Compound	System	Functional	Remark	Result
a-HfSiO4	reaction Si-O + NH3 → Si-NH2 + H-O of one molecule with one Si-O bond, bond length 1.59 Å, one bond selected for a low transition-state energy, attacked Si (CN: 4 O), leaving O (CN: 1 Si, 1 Hf) at 117° to the Si–O bond, molecule beside the bond, not yet reacted	r2SCAN+rVV10	a learned potential made the glass; other bonds change too	partial charge of the attacked silicon from Bader analysis 3.24 e; leaving O Bader charge -1.46 e; Bader charge of the nitrogen from the molecule -1.32 e; q_Bader(transferred H) 0.48 e
SiOCN glass (H atomic fraction 11%, model stoichiometry Si40O40N18C10H14)	reaction Si-O + H2S → Si-SH + H-O of one molecule with one Si-O bond, at one 1.61 Å bond picked as typical, with the attacked Si bonded to 2 O, 1 N and 1 C, and the leaving O to 2 Si at an angle of 152° to the bond, before the molecule comes	r2SCAN+rVV10	the glass is a bond-switching model	partial charge of the attacked silicon from Bader analysis 3.11 e; leaving O Bader charge -1.64 e
hydrogen-free a-SiOC containing 9 at.% carbon (Si42C10O64 cell)	reaction Si-C + CH3OH → Si-OCH3 + H-C of one molecule with one Si-C bond, in the product, for one typical 1.93 Å Si–C bond, with the attacked Si bonded to 2 O and 2 C and the leaving C to 4 Si at 109°, 113° and 117° to the bond	r2SCAN+rVV10	the glass is a bond-switching model; other bonds change too	partial charge of the attacked silicon from Bader analysis 3.17 e; leaving C Bader charge -2.13 e; Bader charge of the oxygen from the molecule -1.41 e; q_Bader(transferred H) 0.01 e
Si36O75H6 model of amorphous SiO2 with a 1:6 OH-to-Si ratio	reaction Si-O + HBr → Si-Br + H-O of one molecule with one Si-O bond, with the unreacted molecule near a typical 1.61 Å bond between the Si to be attacked (4 O neighbors) and the leaving O (2 Si neighbors, bond angle 170°)	r2SCAN+rVV10	the glass is a bond-switching model	partial charge of the attacked silicon from Bader analysis 3.27 e; leaving O Bader charge -1.64 e; Bader charge of the bromine from the molecule -0.11 e; q_Bader(transferred H) 0.15 e
hydrogenated amorphous silicon carbonitride (a-SiCN:H, 21 at.% H, Si46N32C26H28 cell)	reaction Si-H + HBr → Si-Br + H2 of one molecule with one Si-H bond, at one 1.49 Å bond picked for a low product, with the attacked Si bonded to 1 H, 2 N and 1 C, and the leaving H to 1 Si, with the molecule beside it, before it reacts	r2SCAN+rVV10	the glass is a bond-switching model	partial charge of the attacked silicon from Bader analysis 2.87 e; leaving H Bader charge -0.64 e; Bader charge of the bromine from the molecule -0.23 e; q_Bader(transferred H) 0.17 e
amorphous Hf2Si2O5N2	reaction Si-O + H2 → Si-H + H-O of one molecule with one Si-O bond, at one 1.63 Å bond picked as typical, with the attacked Si bonded to 1 O and 3 N, and the leaving O to 2 Si at an angle of 132° to the bond, before the molecule comes	r2SCAN+rVV10	a learned potential made the glass	partial charge of the attacked silicon from Bader analysis 3.12 e; leaving O Bader charge -1.64 e
amorphous hydrogenated silicon carbide (a-SiC:H) containing 42 at.% hydrogen (Si40C44H60 model)	reaction Si-CH3 + HBr → Si-Br + CH4 of one molecule with one Si-CH3 bond, at one 1.89 Å bond picked for a low product, with the attacked Si bonded to 4 C, and the leaving C to 3 H and 1 Si at angles of 104°, 109° and 122° to the bond, with the molecule beside it, before it reacts	r2SCAN+rVV10	the glass is a bond-switching model	partial charge of the attacked silicon from Bader analysis 2.78 e; leaving C Bader charge -0.74 e; Bader charge of the bromine from the molecule -0.25 e; q_Bader(transferred H) 0.20 e
a-SiO_x with x = 1.5 (simulation cell: Si44O66)	reaction Si-O + H2 → Si-H + H-O of one molecule with one Si-O bond, at one 1.62 Å bond picked as typical, with the attacked Si bonded to 3 O and 1 Si, and the leaving O to 2 Si at an angle of 148° to the bond, at the transition state	r2SCAN+rVV10	the glass is a bond-switching model	partial charge of the attacked silicon from Bader analysis 2.50 e; leaving O Bader charge -1.52 e; q_Bader(attacking H of the molecule) -0.54 e; q_Bader(transferred H) 0.47 e
amorphous Si:H at 10 at.% H concentration (cell composition H12Si108)	reaction Si-Si + H2S → Si-SH + H-Si of one molecule with one Si-Si bond, at one 2.39 Å bond picked for a low transition state, with the attacked Si bonded to 4 Si, and the leaving Si to 4 Si at angles of 94°, 120° and 124° to the bond, before the molecule comes	r2SCAN+rVV10	a learned potential made the glass	partial charge of the attacked silicon from Bader analysis 0.00 e; leaving Si Bader charge -0.04 e
PSG with a cation fraction P/(P + Si) of 1/9 (model Si32P4O74)	reaction Si-O + CH3OH → Si-OCH3 + H-O of one molecule with one Si-O bond, at one typical 1.62 Å bond of the attacked SiO4 unit, leaving O shared by 2 Si with a bond angle of 131°, transition-state values	r2SCAN+rVV10	the glass is a bond-switching model	partial charge of the attacked silicon from Bader analysis 3.25 e; leaving O Bader charge -1.51 e; Bader charge of the oxygen from the molecule -1.33 e; q_Bader(transferred H) 0.64 e
fluorine-doped silicate glass (SiOF) with 7 at% F (Si36F8O68 supercell)	reaction Si-F + H2S → Si-SH + HF of one molecule with one Si-F bond, at one 1.58 Å bond picked as typical, with the attacked Si bonded to F at 1.58, O at 1.60, O at 1.62 and O at 1.62 Å, and the leaving F to 1 Si, with the molecule beside it, before it reacts	r2SCAN+rVV10	the glass is a bond-switching model	partial charge of the attacked silicon from Bader analysis 3.28 e; leaving F Bader charge -0.85 e; Bader charge of the sulfur from the molecule 0.10 e; q_Bader(transferred H) -0.03 e
borosilicate glass (BSG) with 4 B atoms per 15 Si atoms (Si30B8O72 cell)	reaction Si-O + NH3 → Si-NH2 + H-O of one molecule with one Si-O bond, at one 1.63 Å bond picked for a low transition state and for a low product, with the attacked Si bonded to 4 O, and the leaving O to 1 B and 1 Si at an angle of 137° to the bond, at the transition state	r2SCAN+rVV10	the glass is a bond-switching model	partial charge of the attacked silicon from Bader analysis 3.23 e; leaving O Bader charge -1.55 e; Bader charge of the nitrogen from the molecule -1.53 e; q_Bader(transferred H) 0.57 e
a-Al2SiO5	reaction Si-O + HCl → Si-Cl + H-O of one molecule with one Si-O bond, one 1.63 Å bond taken as typical, in a 137° Si–O–Si linkage with 4 O on the attacked Si and 2 Si on the leaving-group O, once the product has formed	r2SCAN+rVV10	a learned potential made the glass; other bonds change too	partial charge of the attacked silicon from Bader analysis 3.20 e; leaving O Bader charge -1.47 e; Bader charge of the chlorine from the molecule -0.76 e; q_Bader(transferred H) 0.67 e
a-SiO2 (normal density, bond-switching model)	reaction Si-O + HBr → Si-Br + H-O of one molecule with one Si-O bond, before reaction, molecule adjacent to a single bond of length 1.62 Å selected for low TS energy, target Si bound to 4 O, departing O bound to 2 Si with a bond angle of 122°	r2SCAN+rVV10	the glass is a bond-switching model	partial charge of the attacked silicon from Bader analysis 3.26 e; leaving O Bader charge -1.61 e; Bader charge of the bromine from the molecule -0.21 e; q_Bader(transferred H) 0.24 e
Si-rich hydrogenated amorphous silicon nitride (a-SiN:H, 13 at.% H, Si52N56H16 supercell)	reaction Si-Si + H2 → Si-H + H-Si of one molecule with one Si-Si bond, at one 2.37 Å bond picked for a low product, with the attacked Si bonded to 3 N and 1 Si, and the leaving Si to 3 N and 1 Si at angles of 98°, 98° and 117° to the bond, before the molecule comes	r2SCAN+rVV10	the glass is a bond-switching model	partial charge of the attacked silicon from Bader analysis 2.43 e; leaving Si Bader charge 2.12 e
a-La2Si2O7	reaction Si-O + NH3 → Si-NH2 + H-O of one molecule with one Si-O bond, before adsorption, representative 1.71 Å Si–O bond, attacked Si with 4 O neighbours, leaving O with 2 Si + 1 La neighbours at 88°, 127° to the bond	r2SCAN+rVV10	a learned potential made the glass	partial charge of the attacked silicon from Bader analysis 3.19 e; leaving O Bader charge -1.65 e
a-CaMgSi2O6	reaction Si-O + NH3 → Si-NH2 + H-O of one molecule with one Si-O bond, bare site, one Si–O bond (1.7 Å, Si–O–Si angle 126°) chosen for a low-lying TS, with 5 O around the Si to be attacked and 2 Si around the leaving O	r2SCAN+rVV10	a learned potential made the glass	partial charge of the attacked silicon from Bader analysis 3.25 e; leaving O Bader charge -1.63 e
Si28B6P4O75 model of BPSG with three B and two P for every 14 Si	reaction Si-O + CH3OH → Si-OCH3 + H-O of one molecule with one Si-O bond, at one 1.64 Å bond picked for a low product, with the attacked Si bonded to 4 O, and the leaving O to 1 P and 1 Si at an angle of 137° to the bond, with the molecule beside it, before it reacts	r2SCAN+rVV10	the glass is a bond-switching model	partial charge of the attacked silicon from Bader analysis 3.26 e; leaving O Bader charge -1.60 e; Bader charge of the oxygen from the molecule -1.16 e; q_Bader(transferred H) 0.60 e
a-Si4O5N2	reaction Si-O + HBr → Si-Br + H-O of one molecule with one Si-O bond, precursor complex at one typical site, r(Si–O) = 1.61 Å, first shell of attacked Si: 3 O + 1 N, of leaving O: 2 Si, θ(Si–O–Si) = 149°	r2SCAN+rVV10	a learned potential made the glass	partial charge of the attacked silicon from Bader analysis 3.23 e; leaving O Bader charge -1.64 e; Bader charge of the bromine from the molecule -0.14 e; q_Bader(transferred H) 0.14 e
a-SiO_x with x = 1.75 (simulation cell: Si40O70)	reaction Si-O + H2 → Si-H + H-O of one molecule with one Si-O bond, at one 1.63 Å bond picked as typical, with the attacked Si bonded to 3 O and 1 Si, and the leaving O to 2 Si at an angle of 144° to the bond, in the product	r2SCAN+rVV10	the glass is a bond-switching model	partial charge of the attacked silicon from Bader analysis 2.52 e; leaving O Bader charge -1.45 e; q_Bader(attacking H of the molecule) -0.66 e; q_Bader(transferred H) 0.65 e